DFT results

## O9Sr4Ta2 (space group P-3c1)
r2SCAN results
remark: without LO-TO splitting
highest Γ-point phonon frequency: 755 cm-1

## CdO5Zr2 (space group Cmcm)
HSE06 results
remark: without LO-TO splitting
highest Γ-point phonon frequency: 719 cm-1

## berthierite (FeSb2S4) (space group Pnma)
r2SCAN results
remark: without LO-TO splitting
highest Γ-point phonon frequency: 351 cm-1

## SeSi (space group Cmc21)
r2SCANh results
remark: without LO-TO splitting
highest Γ-point phonon frequency: 530 cm-1